Calculated properties

Compound; Space group; Method; Remark; Mixing enthalpy with respect to P-43m Cu3TaSe4 and P-43m Ag3TaSe4 [meV atom⁻¹]
Cu2AgTaSe4; P-42m; PET-OMat-S (machine-learned potential); doubtful: the cell and its end members may not have kept one structure; -5.796